Simulation summary

Task: estimate the ωB97M-V without VV10//ωB97X-D3(BJ) result for gaseous B(SiH3)3 (name: tris(silyl)borane).
Answer: electric dipole moment 0.11 D

Q: What does HSE06 hybrid DFT give for V_{Si}-mediated Se_{Si} diffusion in 4H-SiC [P6₃mc] (path: the lowest for long-range travel within one plane, charge -2) (remark: a rival form or path lies close; not checked against measurements)?
A: The minimum eigenvalue of ΔPij = Pij(saddle) − ⟨Pij(ground state)⟩, averaged over orientations, P being the elastic dipole tensor (positive for expansion) is -3.4 eV, the second-largest eigenvalue of the migration dipole tensor P_sad − ⟨Pgs⟩, ground state averaged over its orientations, positive sign for dilation is 0.8 eV and the highest principal value of the activation elastic dipole tensor (saddle point minus orientation-averaged ground state, positive for expansion) is 15.1 eV.

Task: estimate the RPBE result for vanadium on the Ru site in cubic RuAl [Pm3̄m] (remark: not checked against measurements).
Answer: ΔEf relative to the most stable V site (Ru-rich limit set by E_f = 0 for a native defect) 2.69 eV, ΔEf relative to the most stable V site (Al-rich limit set by E_f = 0 for a native defect) 0.61 eV and E_f − E_f,min for V sites at mid-range chemical potentials 1.65 eV

Task: estimate the HSE06 on r2SCAN+rVV10 geometries result for a freestanding Hf₀.₅Zr₀.₅O₂ membrane with (001) faces and 8 cation layers, derived from the polar oIII polymorph (Pca2_1) (polar axis along c, alternating Hf/Zr layers, uptake of 2 H₂O per 26 Å² on each face, face polarity labels taken from the as-cut slab) (remark: not checked against measurements; the film left that phase as it relaxed, and what it became depends on the search).
Answer: slab energy in excess of the bulk crystal and free H₂O at 0 K, divided by the total area of both surfaces -0.198 J m⁻² and total energy referenced to the bulk monoclinic (P21/c) crystal and isolated H₂O molecules at T = 0 K 26.3 meV per cation

Q: What does GGA-PBEsol give for C atoms randomly occupying interstitial sites in cubic Cu [Fm3̄m] (2.9 for every 100 atomic sites of the perfect crystal)?
A: The typical nearest-neighbor distance d(C–C) is 4.31 Å, the typical dNN(C→Cu) is 1.89 Å and the typical nearest-neighbor distance d(Cu–Cu) is 2.49 Å.

Task: estimate the optB88-vdW//r2SCAN+rVV10 result for bis(cyclopentadienyl)cobalt adsorbed on bare Co(0001) surface (lateral cell area: 0.84 nm²) (remark: not checked against measurements; crowded by its periodic images; the adsorbed molecule has a nearly broken bond).
Answer: E_ads of the molecule (negative = bound) -1.39 eV

Task: estimate the rev-vdW-DF2 result for CH4 adsorbed on Rh(111) precovered with 7.9 CH3 per nm² (1.01 nm² cell) (remark: the search may have missed a lower arrangement of the layer).
Answer: total net Bader charge summed over the adsorbate atoms -0.01 e, adsorbate-induced work function change -0.02 eV and highest harmonic vibrational frequency of the adsorbate 3059 cm^-1

Task: estimate the r2SCAN with semicore states result for an O atom (bonded to 2 In and 1 Ga at 1.86 to 2.09 Å) in amorphous multicomponent oxide with In, Ga and Zn cations in a mole ratio of 1:1:2 (sample 3, generated by quenching, no defect introduced) (remark: such values missed their lab check; a learned potential made the glass).
Answer: ¹⁷O NMR quadrupolar coupling parameter C_Q 5.33 MHz